NiCu2Sr2O2Se2 in I4/mmm, no. 139
functional: r²SCAN
total magnetic moment per atom: 0.11 Bohr magnetons per atom

hexagonal CoNiP in P-62m
functional: HSE
volume per atom: 10.3 Å³ per atom

ZnHgSeS in Cc, no. 9, -2.4% uniaxial strain parallel to [010]
functional: HSE
maximum first-shell Hg–neighbour separation r_max: 2.653 Å
mean transverse normal strain: 0.779 %

Al2InN3 in P3m1, no. 156, at 4.5 gigapascals
functional: PET-OMAD-S (machine-learned potential)
mean κ_lat (T = 300 K): 80.88 W/(m·K)
phonon thermal conductivity κ_ph in the plane normal to c at 300 K: 101.4 W/(m·K)
lattice thermal conductivity κ_L along c at 300 K: 39.75 W/(m·K)
orientation-averaged phonon thermal conductivity at 300 K for isotopically pure material: 81.34 W/(m·K)

AlAg3 in Pmm2, no. 25
functional: r²SCAN
direction-averaged ω_p: 7.506 eV
direction-averaged ρλ: 10.62 10⁻¹⁶ Ω m²

Mn2MgO8 in P-3m1, no. 164
functional: r2SCAN+D3(BJ)
theoretical E_g: 1.83 eV

titanium tritelluride (TiTe3) in P21/m, no. 11
functional: HSE06+D3(BJ)
volume per atom: 24.6 Å³ per atom

Ir2ZrAs2 in I4/mmm, no. 139, keeping the ZrCo2As2 lattice
functional: GGA-PBEsol
theoretical E_g: 0.00 eV

VMoAl2N4 in P3m1, no. 156
functional: r²SCAN
remark: without LO-TO splitting
maximum zone-center phonon frequency (no LO-TO splitting): 769 cm-1

YScPdZn in Amm2
functional: PET-OMat-S (machine-learned potential)
bulk elastic modulus: 75 GPa

Ni6SiAs in P4/mmm
functional: HISS
volume per atom: 10.5 Å³ per atom

MgSnPbTe3 in Imm2
functional: HSE
theoretical E_g: 0.41 eV